Simulation summary

Formula & Symmetry & System & Theory & Remark & Substitution energy [eV] \\
\hline
potassium gold carbide (KAuC$_2$) & P4/mmm & point defect Hg$_{Au}$, 1 in 8 & vdW-DF & doubtful: it includes the strain energy of another functional's geometry & 1.6 \\
aluminum titanium oxide (Al$_2$TiO$_5$) & Cmc2$_1$ & point defect Zn$_{Al}$ (site 1 of 2), 1 in 12 & MACE-MPA-0+D3(BJ) (machine-learned potential) & - & 5.1 \\
A15 Nb$_3$Si & - & point defect Hf$_{Nb}$, 1 in 24 & SevenNet-0 (machine-learned potential) & - & -0.1 \\
intermetallic La$_2$Rh$_3$Ni & R$\bar{3}$m & point defect Co$_{Rh}$, 1 in 12 & PET-OMat-S (machine-learned potential) & - & 1.0 \\